DFT results

Calculations on Be diffusion along the Σ5 (310)[001] symmetric tilt grain boundary in fcc Rh with r2SCAN (remark: this method missed its lab check) yield an energy of the segregated solute minus that at its most stable site in bulk Rh of -0.90 eV. Calculations on N diffusion along the coincidence interface between Rh (111) and the Ta-terminated (0001) face of WC-type TaN (periodic interface cell with 16:13 surface cells, 13.9° between the lattices, TaN strain 1.5% × 1.5%) with RPBE (remark: the same calculation in r2SCAN missed its lab check; an idealized interface) yield an energy of the segregated solute minus that at its most stable site in bulk Rh of -2.10 eV. With RPBE, we obtain for Au diffusion along the coincidence interface of Rh(111) with Al-terminated α-Al₂O₃(0001) (periodic interface cell with 3:1 surface cells, 30° between the lattices, Al₂O₃ strain -2.2% × -2.2%) (remark: the same calculation in r2SCAN missed its lab check; an idealized interface; the cell's two interfaces act on each other across the thin layer) an energy of the segregated solute minus that at its most stable site in bulk Rh of -0.29 eV. With PBEsol, we obtain for interfacial diffusion of Cu along the Ti-terminated Rh(111)–TiN(111) coincidence boundary (periodic interface cell with 16:13 surface cells, 13.9° between the lattices, TiN strain -0.4% × -0.4%) (remark: the same calculation in r2SCAN missed its lab check; an idealized interface; metastable, as the host can rebuild around the defect) an energy of the segregated solute minus that at its most stable site in bulk Rh of -0.19 eV.